First-principles data

Compound & Symmetry & Theory & Remark & Formation energy [eV atom⁻¹] \\
\hline
ReTe$_{2}$ & R3m, no. 160 & rev-vdW-DF2 & - & 0.21 \\
Hf2MoN3 & Immm & r²SCAN & doubtful: it includes the strain energy of another functional's geometry & -1.38 \\
SnPb3Se2Te2 & Pm & rev-vdW-DF2 & - & -0.44 \\
In$_{2}$SbAlN$_{4}$ & I$\bar{4}$, no. 82 & PBE & - & 0.05 \\